Calculated properties

InGaZnO₄ (amorphous, low density, 5.24 g/cm³), O atom (neighbours Zn at 1.90 Å (which has 4 O), In at 2.04 Å (4 O), In at 2.15 Å (5 O); 2.36 Å from the defect) at an O vacancy with one H 4.1 Å away (charge 0; as H on metal; the missing O was bonded to 2 In and 1 Zn; the metals nearest to the vacant site are In at 1.8 Å, In at 1.9 Å, Zn at 2.2 Å, Zn at 2.5 Å and In at 3.5 Å) by LAK on r²SCAN geometries (remark: not checked against measurements; a learned potential made the glass; this form is never the stable one in HSE06) -> ¹⁷O isotropic hyperfine coupling constant -43.5 MHz, ¹⁷O hyperfine principal value (smallest in magnitude) -28.4 MHz, ¹⁷O hyperfine principal value (intermediate in magnitude) -28.6 MHz, ¹⁷O hyperfine principal value (largest in magnitude) -73.5 MHz